First-principles data

Calculations on CH2CH2OH adsorbed on Mo(110) precovered with 2.3 (EtCp) per nm² (1.75 nm² cell) with r²SCAN+rVV10//rev-vdW-DF2 (remark: the same calculation in rev-vdW-DF2 missed its lab check on clean surfaces) yield a formation energy relative to CH4(g), H2O(g) and H2(g) of 1.71 eV.
With transition-state theory on rev-vdW-DF2//r²SCAN+rVV10, we obtain for the etch step (*N)(*O)2Si(NH2) + HF(g) + H2O(g) → (*O)2SiF(NH2) + *NH + H2O(g) (HF breaking the Si-N back bond, with H2O as the proton's relay) on amorphous Si2N2O with 1.7 NH2, 3.4 OH and 3.4 NH per nm² (at the Si that starts bonded to O at 1.63, O at 1.64, N at 1.71 and N at 1.72 Å, whose 1.72 Å bond breaks, 1.18 nm² cell) (remark: r2SCAN+rVV10 missed its lab check on barriers; a higher saddle may lie on the way; its edge-sharing tetrahedra may be unusually reactive; one patch of a glass that a learned potential made; one site of one small amorphous model; the surface is metastable, as it has a lower form) a log base 10 of the per-second reaction rate constant of the adsorbed species at 25 °C of -9.1, a log base 10 of the per-second reaction rate constant of the adsorbed species at 250 °C of 0.0 and a log base 10 of the per-second reaction rate constant of the adsorbed species at 600 °C of 4.8.
Calculations on atomic fluorine adsorbed on the scandium-terminated (010) surface of ScSi (axes c < a < b, the most weakly bound atom of an adsorbed layer of 10.3 F atoms/nm² (6 per cell), with the others left on the surface, most stable site) with rev-vdW-DF2 yield a vertical offset of F above the highest atoms of the clean substrate of 1.80 Å, a shortest d(F–Sc) of 2.11 Å, a nearest-neighbor F–F distance between this atom and the rest of the layer of 2.78 Å and a F Bader charge of -0.77 e.
With LC-ωPBE-D3(BJ)/SMD//B3LYP-D4, we obtain for aqueous-phase scission of the indium–arsenic bond in In(OH)2(H2O)-AsH2 (a molecular model for InAs) by HF (1 M etchant, 2 more waters treated explicitly, bond from the metal to the incoming group forms first) (remark: this method missed its lab check; includes the metal's uptake of water; the metal may hold too few waters) a G(product complex) − G(separated reactants) at 25 °C of 15.6 kJ mol⁻¹.
With ωB97M(2) with measured sublimation enthalpies and rev-vdW-DF2's formation energy of the solid, we obtain for the reaction Ti(CH3)2Cp2(g) + 1/3 Si3H8(g) → TiSi(s) + 16/7 CpH(g) + 4/3 H2(g) + 4/7 CH4(g) (remark: the same calculation in ωB97M-V missed its lab check) a change in enthalpy on reaction, ΔH, at 298 K of 0.34 eV.
Calculations on the gas-phase reaction SnCp2 → SnCp + Cp with a collision-limit estimate on ωB97M(2)//PBE0-D3(BJ) (remark: not checked against measurements) yield a log10(k∞,max/s⁻¹) at 200 °C of -11.8, a log10(k∞,max/s⁻¹) at 300 °C of -6.3 and a log10(k∞,max/s⁻¹) at 400 °C of -2.5.
With r²SCAN on HSE06 geometries, we obtain for Cu on B's site in zinc-blende BN (charge +1, spin 3/2, about Td symmetry, nucleus: B with 4 N at 1.54 to 1.57 Å, 2.61 Å from the atom with the most spin, mean of 12 alike) (remark: in a test radical the isotropic part was over 25% off the all-electron value) an isotropic hyperfine parameter a for ¹¹B of -4.53 MHz and a ¹¹B anisotropic hyperfine constant b (A∥ = a + 2b) of 0.88 MHz.
Calculations on an ordered monolayer of the alcohol C12H26O (R-OH → RO* + H*, R = dodecyl, H* on a surface anion) on bare tetragonal SrTiO3(001), TiO2-ended (surface density 3.3 molecules per nm², 1 in each cell) with r²SCAN+rVV10 on rev-vdW-DF2 geometries (remark: this kind of calculation missed its lab check; such changes were mostly too negative) yield a work function change upon coating (vacuum level shift, no band bending) of -0.54 eV.
With LC-ωPBE-D3(BJ)/SMD//B3LYP-D4, we obtain for the aqueous cleavage of the Si-N bond of SiF3-NHSiH3 (a cluster model of silicon nitride) by water (helped by H2SO4) (3 further explicit waters, etchant at 1 mol/L, its parts already together, associative path) (remark: this method missed its lab check; no saddle was found, so a constrained structure stands in for it; in ωB97M-V/SMD it lies below a neighboring minimum, so is no barrier from that side) a Gibbs free energy of the first transition state (Si-O bond formation and H transfer) relative to the separated reactants at 25 °C of 35.2 kJ mol⁻¹.
With RPBE//rev-vdW-DF2, we obtain for the reaction MoCl4(g) + 10 SiH2Cl2(g) → MoSi2(s) + 8 SiHCl3(g) + 6 H2(g) (remark: this method missed its lab check, putting depositions too far uphill) an E_elec(products) − E_elec(reactants) of -3.59 eV, a Gibbs free energy of reaction at 200 °C and 1 bar partial pressure of each gas of -4.60 eV, a Gibbs free energy of reaction at 300 °C and 1 bar partial pressure of each gas of -4.77 eV and a Gibbs free energy of reaction at 400 °C and 1 bar partial pressure of each gas of -4.95 eV.
With r²SCAN on HSE06 geometries, we obtain for the As_N-Li_Ga associate in gallium nitride (charge +1, spin 1/2, about C1 symmetry, nucleus: Li with 3 N at 1.89 to 2.06 Å, 1 As at 2.32 Å and 3 Ga at 2.41 to 2.58 Å, part of the defect, 2.32 Å from the atom with the most spin) (remark: a lower, rearranged state exists) a ⁷Li Fermi contact coupling A_iso of 5.10 MHz, an anisotropic ⁷Li hyperfine constant b (A∥ = a + 2b) of -0.80 MHz and a spin-up minus spin-down electron count in the atom's Voronoi cell of 0.006 electrons.
With r²SCAN+rVV10, we obtain for antipolar Pbca-HfO2 with 3.12% of the host cations replaced by barium and 6.25% by niobium (σ = 0, single SQS configuration, Hf29Nb2BaO64) an effective number of nearest neighbors of O of 3.3 and an average bond length of O of 2.127 Å.
Calculations on a surface Si atom (bonded to Cl and 2 Ge, and to O of the adsorbate; 1.7 Å below the adsorbate-free surface's top heavy atom) beside reacted N2O (split into N2 (with no bond to the surface) and O (on Si)) on Cl-terminated Si0.5Ge0.5(100)-(2×1) (one Cl per dimer atom) (surface coverage 0.82 nm⁻²) with HSE06 ΔSCF on r²SCAN+rVV10 geometries (remark: one random arrangement of the alloy; other products may be lower) yield a Si 2p3/2 core ionization energy (relative to the vacuum level of the surface with no adsorbate, calibrated using one experimental peak) of 106.99 eV and a ΔBE(Si 2p3/2) vs. the substrate peak of 1.55 eV.
Calculations on C on O's site next to Ta on Hf's site in monoclinic HfO2 (space group P21/c) (charge +2, spin 1/2, on the O site with 3 Hf at a mean 2.08 Å, about C1 symmetry, nucleus: Hf with 6 O at 2.06 to 2.24 Å and 1 C at 2.28 Å, 2.28 Å from the atom with the most spin) with PBEsol on HSE06 geometries (remark: hardly checked against measurements for such a metal; the isotropic part lacks core polarization) yield a Hf-177 isotropic HFCC of -10.7 MHz and a ¹⁷⁷Hf anisotropic hyperfine parameter b (A∥ = a + 2b) of 0.92 MHz.
With TASK on r²SCAN geometries, we obtain for InAlP2 (P-4m2) with 3.12% of the P sites occupied by Ge (6.8×10²⁰ cm⁻³) (atomically ordered alloy, neutral dopants on a regular lattice, r2SCAN cell of the dopant-free crystal, SOC off) (remark: not checked against measurements) a total magnetization per dopant atom of 1 Bohr magnetons, a site-projected magnetic moment of Ge of 0.23 Bohr magnetons and a magnetic moment on the neighbours of Ge of 0.10 Bohr magnetons.
With DLPNO-CCSD(T)/CBS//B3LYP-D4 plus ωB97M-V/SMD solvation, we obtain for H3PO4 + Si(OH)(GeH3)3 → H2O + Si(GeH3)3(OP(O)(OH)2) in aqueous solution (solutes in molecular (undissociated) form, 1 M in pure water, implicit solvation only) (remark: checked against only a few measurements) a free energy of reaction ΔGr (T = 25 °C) of 0.3 kJ mol⁻¹.
With DD-PBE0 on HSE06 geometries, we obtain for the S_P-S_P associate in gallium phosphide (charge +1, spin 1/2, about C2v symmetry, nucleus: Ga with 2 P at 2.39 to 2.40 Å and 2 S at 2.53 Å, with the most spin) (remark: this charge is never the stable one; the isotropic part lacks core polarization) a gallium-69 contact hyperfine constant of 3320 MHz and a Ga-69 dipolar hyperfine constant A_dip (A∥ = A_iso + 2A_dip) of 31.2 MHz.
With rev-vdW-DF2 on r²SCAN+rVV10 geometries, we obtain for the reaction Sn-O + H2 → Sn-H + H-O of one molecule with one Sn-O bond in amorphous SnO2 (at one 2.03 Å bond picked as typical, with the attacked Sn bonded to 6 O, and the leaving O to 3 Sn at angles of 107° and 127° to the bond) (remark: the same calculation in r2SCAN+rVV10 missed its lab check on reaction energies; a learned potential made the glass; other bonds change too; the search is unsure in glasses with a metal; reducing the cations instead may be far more favourable; the attacked bond doesn't fully break) a ΔEr with respect to the isolated gas molecule and the empty glass host (exothermic if < 0) of 1.04 eV.
With r²SCAN+rVV10, we obtain for Pca2₁ ZrO2 (on a (101) polar-phase template at -3% epitaxial strain, each phase in its own minimum-energy orientation) a volume/cation of 32.78 Å^3 and an average in-plane stress (positive = tensile, negative = compressive) of -12.7 GPa.
Calculations on the gas-phase ligand exchange Mo(CH2CHCH2)Cp(CO)2 + SiH2Cl2 → MoHCp(CO)2 + SiHCl2CH2CHCH2 with PW6B95-D3(BJ)//ωB97X-D3(BJ) (remark: not checked against measurements; the saddle lies below the separated products; part of the path wasn't followed, so the barrier may be higher) yield a 298 K activation enthalpy for the singlet channel measured from the separated-reactant asymptote of 129.5 kJ mol⁻¹.
With r²SCAN+rVV10, we obtain for polar orthorhombic (Pca21) Hf0.5Zr0.5O2 with Ba on 3.12% of the cation sites and compensating vacancies on 1.56% of the O sites ((111) film at -1% biaxial strain, one quasi-random Zr16Hf15BaO63 cell, lowest unconstrained path found for polarization reversal in 32 formula units) (remark: not checked against measurements) a ferroelectric switching energy barrier of 38.1 meV per formula unit.
With PBEsol ΔSCF on r²SCAN+rVV10 geometries, we obtain for an F atom (in C5HF6O2; bonded to C; 1.6 Å above the adsorbate-free surface's top heavy atom; one of 2 alike) of reacted hexafluoroacetylacetone (enol) (split into C5HF6O2 (on Y) and H (on O)) on fluorinated bixbyite Y2O3(111) with a bridging fluorine density of 3.1 × 10¹⁴ cm⁻² (surface coverage 0.52 nm⁻²) (remark: its lab check passed, but had no case like this; other products may be lower) a F 1s core ionization energy (relative to the vacuum level of the surface with no adsorbate, calibrated using one experimental peak) of 693.50 eV.
Calculations on the reaction Ta(NH3)Cp(CO)2* → Ta(NH2)Cp(CO)2* + H* on N-terminated ε-TaN(10-11) with harmonic transition-state theory on rev-vdW-DF2 (remark: this method missed its lab check on barriers) yield a log10 of the site-normalized backward rate constant in s⁻¹ at unit coverages, 300 °C of -5.0.
With RPBE//rev-vdW-DF2, we obtain for the reaction SiH3CH3* → CH3* + SiH3* on Si-terminated tetragonal WSi2(112) precovered with 4.0 N(CH3)2 per nm² (1.24 nm² cell) (remark: the barrier may be too low, as DFT didn't follow the whole path) an Ea of the reverse step, with the products adsorbed apart as the reference of 1.84 eV and an ETS − E(gas-phase reactant) of 2.36 eV.
With r²SCAN-D4//ωB97X-D3(BJ), we obtain for the gas-phase reaction MoH2Cp2 + SiCl(OSiH3)3 → MoHCp2Cl + SiH(OSiH3)3 (second reactant: a molecular model of a chloride; surface modeled: silica) (remark: not checked against measurements) an enthalpy change of the reaction at 298 K of 45.2 kJ mol⁻¹.
With RPBE, we obtain for S diffusion along the Σ13 (431)[-111] symmetric tilt grain boundary in fcc Cu (remark: the same calculation in r2SCAN missed its lab check) a ΔE_sub of S relative to the most stable S state there of 0.00 eV, an energy of the S_Cu–V_Cu pair relative to the most stable S state there of 0.13 eV and an energy of the S interstitial/interstitialcy relative to the lowest-energy S configuration there of 0.26 eV.
Calculations on a free-standing (111) film of 6 cation layers cut from polar orthorhombic (Pca21) HfO2 (polar axis c, 1×2 cell, with 2 × (OH⁻ added on the positive face and H⁺ added on the negative face), doped with 2 La for Hf and 1 O vacancy per 90 Å² cell, dopants in the middle layers) with PBEsol on r²SCAN+rVV10 geometries (remark: not checked against measurements) yield a ΔE_sol(La) (hex. La2O3 in, monoclinic HfO2 out) of 0.616 eV per La.
Calculations on an O vacancy near the SiO2/Si0.75Ge0.25(001) interface, with Si0.75Ge0.25 strained to Si (z = 5.6 Å into a-SiO2 (z = 0 at interface 1), bonding neighbors: 2 Si) with HISS (remark: one site in one model; shallow levels aren't counted) yield a stable charge from the valence band maximum to the conduction band minimum of Si0.75Ge0.25 of 0.00 e.
With rev-vdW-DF2, we obtain for a parallel bilayer of GaSe-type AlSe on GaSe in AbbA BccB stacking (stacking order: bottom → top, anions: uppercase, in-plane lattices: strained to match) (remark: not checked against measurements; sensitive to the choice of valence shells) an interlayer spacing d (between the facing atomic planes) of 3.246 Å.
With DFT (r2SCAN), we obtain for an extra Sn atom in hydrogenated amorphous silicon carbonitride (SiCN:H) with 21% H (charge +2, mean over cells' lowest sites) (remark: the glass is a bond-switching model; the guest binds to a flaw of the glass in some cells) a Bader charge on the Sn atom of 1.25 e and a total spin magnetic moment of 0.0 Bohr magnetons.
Calculations on a Si dangling bond (backed by two O and one Si) with added S near the interface of SiO2 on Si(001) (model 2) (0.9 Å into the amorphous SiO2 from interface 1) with DFT (r2SCAN) (remark: one site in one model; a lower structure may be missing; the passivant also bonds to other atoms; includes a wider rearrangement of the stack; its rebonding leaves an atom further out short of a bond; the same calculation in HSE06 missed its lab check) yield an ε(0/-1) − E_VBM, Si of 0.15 eV.
Calculations on the aqueous cleavage of the Hf-O bond of Hf(OH)3-OHf(OH)3 (a cluster model of HfO2) by HF2⁻ (3 further explicit waters, etchant at 1 mol/L, a path on which the metal first binds the new group) with r²SCAN-D4/SMD//B3LYP-D4 (remark: this method missed its lab check; the change with temperature is unreliable; the metal has fewer neighbors than in many solids, so may react far more easily than its film; the metal may hold too few waters; ωB97M-V's barriers on metals are below measured ones; forms with a further bridge, which can be much lower, were left out) yield a log10 of the per-bond transition state theory rate in s⁻¹ at 80 °C in 1 M etchant of 4.5.